{"compound": "La-Cu-Ga compound La3Cu2Ga7", "space_group": "R-3m", "method": "DFT (r2SCAN)", "average volume per atom [Å³/atom]": 19.5}